{"formula": "wurtzite CoO(0001) with 5.7 bridging OH per nm² (a model of cobalt's native oxide), carrying the product of RuCp2 → C10H9Ru* + H* (by C-H scission, and then H2O leaves to the gas, taking the surface's OH with it)", "case": "reaction Ru(C5H5)(C5H4)* + H2 → RuH(C5H4)* + CpH, 1.40 nm² supercell, gas pressure 10 Pa", "xc": "transition-state theory on r²SCAN+rVV10", "remark": "not checked against measurements; the precursor's own reaction is doubtful", "Arrhenius activation energy of the reaction from the adsorbed state (250 °C) [eV]": 1.89, "log10 of the prefactor of the reaction from the adsorbed state in s⁻¹ (250 °C)": 11.3, "log10 of the rate constant of the reaction from the adsorbed state in s⁻¹ (250 °C)": -6.9, "log10 of the reverse rate constant in s⁻¹ (250 °C)": 12.9, "Arrhenius activation energy of desorption of the gaseous product (250 °C) [eV]": 0.95, "log10 of the prefactor of desorption of the gaseous product in s⁻¹ (250 °C)": 17.8}
{"formula": "bare amorphous HfO2", "case": "reaction [C6H5N]H* + Hf(NMe2)4 → [C6H5N]Hf(NMe2)3* + HNMe2 (Hf(NMe2)4 = tetrakis(dimethylamido)hafnium) at a full inhibitor layer of aniline (bound by aniline → C6H6N* + H*; 1.7 per nm²), 1.19 nm² cell, gas at 10 Pa", "xc": "transition-state theory on optB88-vdW//r²SCAN+rVV10", "remark": "not checked against measurements; one patch of a glass that a learned potential made; with estimated vibrations", "log10 of the net rate per site in s⁻¹, ignoring competing reactions (150 °C)": -10.7, "log10 of the net rate per site in s⁻¹, ignoring competing reactions (250 °C)": -8.2, "log10 of the net rate per site in s⁻¹, ignoring competing reactions (350 °C)": -7.9}
{"formula": "a-SiO2 slab with 4.1 surface OH per nm²", "case": "reaction [C6H5O]* + MoO2Cl2 → Cl* + [C6H5O]MoO2Cl at a full inhibitor layer of phenol (bound by phenol + OH* → C6H5O* + H2O; 4.1 per nm²), 1.45 nm² supercell, gas pressure 10 Pa", "xc": "transition-state theory on optB88-vdW//r²SCAN+rVV10", "remark": "not checked against measurements; one patch of a glass that a learned potential made; the slab has a lower form; with estimated vibrations", "Arrhenius activation energy of the reaction from the adsorbed state (400 °C) [eV]": 2.21, "log10 of the rate constant of the reaction from the adsorbed state in s⁻¹ (400 °C)": -4.1, "log10 of the reverse rate constant in s⁻¹ (400 °C)": 4.4, "log10 of the rate constant of desorption of the gaseous product in s⁻¹ (400 °C)": 12.6, "log10 of the reaction probability per collision (400 °C)": -17.1}
{"formula": "clean (0001) surface of ruthenium", "case": "reaction Ru(tmm)(CO)3 → Ru(tmm)(CO)2* + CO* (Ru(tmm)(CO)3 = tricarbonyl(trimethylenemethane)ruthenium) at a full inhibitor layer of diethyl disulfide (bound by Et2S2 → 2 C2H5S*; 2.5 per nm²), less one molecule per cell,, lateral cell area: 1.57 nm²", "xc": "optB88-vdW//r²SCAN+rVV10", "remark": "not checked against measurements; from a constrained structure, not a true saddle; the inhibitors move aside, over an unknown barrier", "transition-state energy (relative to the separated reactants) [eV]": -2.71, "shift of the transition-state energy by the inhibitor (inhibited less uninhibited surface, each at its best site) [eV]": 0.44}